PBE0-D3(BJ)//ωB97X-D3(BJ) run on oxidative addition reaction IrCl3 + SiH4 → IrH(SiH3)Cl3 in the gas phase (remark: the same calculation in ωB97M-V missed its lab check on activation energies; spin-contaminated; a lower saddle may exist; strong spin-orbit coupling is left out) finished: enthalpy change at 298 K from the separated reactants to the singlet activated complex of step 2 of 2 = -95.6 kJ mol⁻¹
PW6B95-D3(BJ)//ωB97X-D3(BJ) run on the gas-phase reaction HfCl4 + SiH3OSiOSiH3 → Hf(SiCl(OSiH3)2)Cl3, second reactant: a molecular model of a twofold Si, which is a silylene; surface modeled: silica (remark: not checked against measurements) finished: enthalpy change at 298 K from the separated reactants to the singlet activated complex of step 2 of 2 = -38.7 kJ mol⁻¹
r2SCAN-D4//ωB97X-D3(BJ) run on gas-phase ligand exchange Pt(MeCp)(CH3)3 + AlH3 → PtH(MeCp)(CH3)2 + AlH2(CH3) (remark: not checked against measurements) finished: enthalpy change at 298 K from the separated reactants to the singlet activated complex of step 1 of 2 = 17.3 kJ mol⁻¹
CCSD(T)//ωB97X-D3(BJ) run on the gas-phase ligand exchange WOF4 + AlH3 → WH(O)F3 + AlH2F (remark: not checked against measurements; its basis overbinds saddles with such heavy atoms, so the barrier is probably too low) finished: enthalpy change at 298 K from the separated reactants to the singlet activated complex of step 2 of 2 = -104.4 kJ mol⁻¹
r2SCAN-D4//ωB97X-D3(BJ) run on gas-phase reaction HfCpCl3 + Si(NH2)4 → Hf(NH2)Cl3 + Si(NH2)3(cyclo[CHCHCHCHCH]), second reactant: a molecular model of an amino group; surface modeled: silicon nitride (remark: not checked against measurements; another of the model's groups binds in the highest saddle, which may lie too low) finished: enthalpy change at 298 K from the separated reactants to the singlet activated complex of step 1 of 2 = 79.6 kJ mol⁻¹
PW6B95-D3(BJ)//ωB97X-D3(BJ) run on oxidative addition reaction Mo(CO)5 + HI → MoHI(CO)5 in the gas phase (remark: the same calculation in ωB97M-V missed its lab check on activation energies; part of the path wasn't followed, so the barrier may be higher; one step's saddle wasn't found in DFT) finished: enthalpy change at 298 K from the separated reactants to the singlet activated complex of step 2 of 2 = -65.5 kJ mol⁻¹
PBE0-D3(BJ)//ωB97X-D3(BJ) run on gas-phase protolysis Pt(MeCp)(CH3)3 + HCl → Pt(MeCp)(CH3)2Cl + CH4 (remark: the same calculation in ωB97M-V missed its lab check on activation energies) finished: enthalpy change at 298 K from the separated reactants to the singlet activated complex of step 1 of 2 = 95.1 kJ mol⁻¹
r2SCAN-D4//ωB97X-D3(BJ) run on gas-phase reaction Hf(MeCp)2(CH3)2 + HOSiH2OSiH2OH → Hf(OSiH2OSiH2OH)(MeCp)(CH3)2 + MeCpH, path: direct proton transfer from the second OH; second reactant: a molecular model of a pair of neighbouring silanols; surface modeled: silica; MeCpH: 1-methylcyclopentadiene (remark: not checked against measurements; part of the path wasn't followed, so the barrier may be higher) finished: enthalpy change at 298 K from the separated reactants to the singlet activated complex of step 1 of 2 = 55.6 kJ mol⁻¹
PBE0-D3(BJ)//ωB97X-D3(BJ) run on gas-phase oxidative addition Ru(chd)(CO)2 + HCl → RuH(chd)Cl(CO)2, chd: 1,3-cyclohexadiene (remark: the same calculation in ωB97M-V missed its lab check on activation energies; part of the path wasn't followed, so the barrier may be higher; a lower saddle may exist) finished: enthalpy change at 298 K from the separated reactants to the singlet activated complex of step 1 of 2 = -27.7 kJ mol⁻¹
ωB97M-V//ωB97X-D3(BJ) run on O-atom transfer Co(CO)3(g) + N2O(g) → CoO(CO)3(g) + N2(g) (remark: this method missed its lab check on activation energies; spin-contaminated) finished: transition-state enthalpy at 298 K (relative to the separated reactants, doublet path, step 1 of 2) = 56.5 kJ/mol
r2SCAN-D4//ωB97X-D3(BJ) (ωB97X-V for some structures) run on gas-phase ligand exchange between MoOCl4 and AlH3 to form MoH(O)Cl3 and AlH2Cl (remark: not checked against measurements) finished: enthalpy change at 298 K from the separated reactants to the singlet activated complex of step 2 of 2 = -88.9 kJ mol⁻¹
r2SCAN-D4//ωB97X-D3(BJ) run on gas-phase ligand exchange RhCp(CO)2 + AlCl3 → RhCl(CO)2 + AlCpCl2 (remark: not checked against measurements) finished: enthalpy change at 298 K from the separated reactants to the singlet activated complex of step 1 of 2 = 11.9 kJ mol⁻¹
PW6B95-D3(BJ)//ωB97X-D3(BJ) run on homogeneous gas-phase protolytic reaction between NbCl5 and N2H4 producing Nb(NH2NH)Cl4 and HCl (remark: the same calculation in ωB97M-V missed its lab check on activation energies) finished: enthalpy change at 298 K from the separated reactants to the singlet activated complex of step 2 of 2 = -22.8 kJ mol⁻¹
ωB97M-V//ωB97X-D3(BJ) run on gas-phase ligand exchange between IrF6 and SiCl4 to form IrClF5 and SiCl3F (remark: not checked against measurements; strong spin-orbit coupling is left out) finished: transition-state enthalpy at 298 K (relative to the separated reactants, quartet path, step 2 of 2) = 66.6 kJ/mol
PBE0-D3(BJ)//ωB97X-D3(BJ) run on oxidative addition reaction Ru(CH2CHCH2)2 + SiH2Cl2 → RuH(CH2CHCH2)2(SiHCl2) in the gas phase (remark: the same calculation in ωB97M-V missed its lab check on activation energies) finished: enthalpy change at 298 K from the separated reactants to the singlet activated complex of step 2 of 2 = -156.0 kJ mol⁻¹
PW6B95-D3(BJ)//ωB97X-D3(BJ) run on gas-phase ligand exchange between MoOCl4 and AlI3 to form MoOCl3I and AlClI2 (remark: not checked against measurements; the saddle lies below the separated products; part of the path wasn't followed, so the barrier may be higher) finished: activation enthalpy ΔH‡ at 298 K relative to separated reactants (singlet pathway) = -50.1 kJ mol⁻¹
r2SCAN-D4//ωB97X-D3(BJ) run on oxidative addition step Rh(acac)(CO) (g) + CH4 (g) → RhH(acac)(CH3)(CO) (g), acac: acetylacetonate (remark: the same calculation in ωB97M-V missed its lab check on activation energies) finished: enthalpy change at 298 K from the separated reactants to the singlet activated complex of step 2 of 2 = -43.8 kJ mol⁻¹
r2SCAN-D4//ωB97X-D3(BJ) run on the gas-phase ligand exchange MoF6 + Al(CH3)2Cl → MoClF5 + Al(CH3)2F (remark: not checked against measurements) finished: enthalpy change at 298 K from the separated reactants to the singlet activated complex of step 1 of 2 = -14.0 kJ mol⁻¹
PBE0-D3(BJ)//ωB97X-D3(BJ) run on the gas-phase oxidative addition Ir(MeCp) + CH4 → IrH(MeCp)(CH3) (remark: the same calculation in ωB97M-V missed its lab check on activation energies; a lower saddle may exist; one step's saddle wasn't found in DFT; strong spin-orbit coupling is left out) finished: enthalpy change at 298 K from the separated reactants to the singlet activated complex of step 2 of 2 = -45.7 kJ mol⁻¹
r2SCAN-D4//ωB97X-D3(BJ) run on gas-phase ligand exchange between RhCl3 and BH3 to form RhHCl2 and BH2Cl (remark: not checked against measurements; a ground state's spin is unsure; part of the path wasn't followed, so the barrier may be higher) finished: enthalpy change at 298 K from the separated reactants to the singlet activated complex of step 2 of 2 = -151.7 kJ mol⁻¹
PBE0-D3(BJ)//ωB97X-D3(BJ) run on gas-phase ligand exchange between MoOCl4 and Al(CH3)3 to form MoO(CH3)Cl3 and Al(CH3)2Cl (remark: not checked against measurements) finished: enthalpy change at 298 K from the separated reactants to the singlet activated complex of step 1 of 2 = -43.4 kJ mol⁻¹
r2SCAN-D4//ωB97X-D3(BJ) run on gas-phase reaction of Ir(acac)(CO)2 with BCl3 to give IrCl(CO)2 and BCl2OC(CH3)(CHC(CH3)(O)) by ligand exchange, acac: acetylacetonate (remark: not checked against measurements) finished: enthalpy change at 298 K from the separated reactants to the singlet activated complex of step 2 of 2 = -7.5 kJ mol⁻¹
CCSD(T)//ωB97X-D3(BJ) run on gas-phase ligand exchange between TiCl4 and Al(CH3)3 to form Ti(CH3)Cl3 and Al(CH3)2Cl (remark: not checked against measurements; its basis overbinds saddles with such heavy atoms, so the barrier is probably too low) finished: enthalpy change at 298 K from the separated reactants to the singlet activated complex of step 2 of 2 = -14.2 kJ mol⁻¹
PW6B95-D3(BJ)//ωB97X-D3(BJ) run on the gas-phase silylation Ru(MeCp)2 + SiH4 → Ru(MeCp)(SiH3) + MeCpH, MeCpH: 1-methylcyclopentadiene (remark: not checked against measurements) finished: enthalpy change at 298 K from the separated reactants to the singlet activated complex of step 2 of 2 = 156.8 kJ mol⁻¹
PW6B95-D3(BJ)//ωB97X-D3(BJ) run on gas-phase ligand exchange between IrF6 and BH3 to form IrHF5 and BH2F (remark: not checked against measurements; DFT didn't confirm the whole path; strong spin-orbit coupling is left out) finished: transition-state enthalpy at 298 K (relative to the separated reactants, quartet path, step 2 of 2) = -44.2 kJ/mol
CCSD(T)//ωB97X-D3(BJ) run on homogeneous gas-phase protolytic reaction between TaCl5 and N2H4 producing Ta(NH2NH)Cl4 and HCl (remark: the same calculation in ωB97M-V missed its lab check on activation energies; its basis overbinds saddles with such heavy atoms, so the barrier is probably too low) finished: enthalpy change at 298 K from the separated reactants to the singlet activated complex of step 1 of 2 = -8.6 kJ mol⁻¹
PW6B95-D3(BJ)//ωB97X-D3(BJ) run on reaction RhCl(PF3)2(g) + SiH2Cl2(g) → Rh(SiHCl2)(PF3)2(g) + HCl(g) (remark: not checked against measurements) finished: enthalpy change at 298 K from the separated reactants to the singlet activated complex of step 2 of 2 = -8.4 kJ mol⁻¹
ωB97M-V//ωB97X-D3(BJ) (ωB97X-V for some structures) run on gas-phase ligand exchange between MoF6 and AlI3 to form MoF5I and AlFI2 (remark: not checked against measurements) finished: enthalpy change at 298 K from the separated reactants to the singlet activated complex of step 2 of 2 = -0.6 kJ mol⁻¹
CCSD(T)//ωB97X-D3(BJ) run on gas-phase ligand exchange between MoF6 and BCl3 to form MoClF5 and BCl2F (remark: not checked against measurements; its basis overbinds saddles with such heavy atoms, so the barrier is probably too low) finished: enthalpy change at 298 K from the separated reactants to the singlet activated complex of step 1 of 2 = 67.7 kJ mol⁻¹
r2SCAN-D4//ωB97X-D3(BJ) run on gas-phase ligand exchange Pt(MeCp)(CH3)3 + AlCl3 → Pt(CH3)3Cl + Al(MeCp)Cl2 (remark: not checked against measurements) finished: enthalpy change at 298 K from the separated reactants to the singlet activated complex of step 1 of 2 = -34.7 kJ mol⁻¹
CCSD(T)//ωB97X-D3(BJ) run on gas-phase ligand exchange between SiBr4 and AlH3 to form SiHBr3 and AlH2Br (remark: not checked against measurements; its basis overbinds saddles with such heavy atoms, so the barrier is probably too low) finished: enthalpy change at 298 K from the separated reactants to the singlet activated complex of step 2 of 2 = 5.3 kJ mol⁻¹
CCSD(T)//ωB97X-D3(BJ) run on gas-phase reaction between MoO2Cl2 and HCHO yielding the addition product Mo(HCOO)(OH)Cl2 (remark: not checked against measurements; its basis overbinds saddles with such heavy atoms, so the barrier is probably too low) finished: enthalpy change at 298 K from the separated reactants to the singlet activated complex of step 1 of 2 = 72.9 kJ mol⁻¹